First-principles data

amorphous SiO₂ with 4.1 OH/nm², MoCl5 adsorbed on a full inhibitor layer of (tert-butyl)(dimethylamino)dimethylsilane (bound by SiMe2(tBu)(NMe2) + H* → SiC6H15* + C2H7N; 2.1 per nm²), simulation cell cross-section 1.45 nm² by HSE06-D3(BJ)//r²SCAN+rVV10 (remark: not checked against measurements; one patch of a glass that a learned potential made; the slab has a lower form) => molecular ΔE_ads (negative for binding) -0.86 eV
bare Ru(0001) surface, dicarbonyl(cyclopentadienyl)cobalt adsorbed on a full inhibitor layer of (dimethylamino)trimethylsilane (bound by SiMe3(NMe2) → SiC5H14N* + ½ H2; 1.9 per nm²), simulation cell cross-section 1.57 nm² by optB88-vdW//r²SCAN+rVV10 (remark: not checked against measurements; it binds more strongly between the inhibitors) => molecular ΔE_ads (negative for binding) -0.50 eV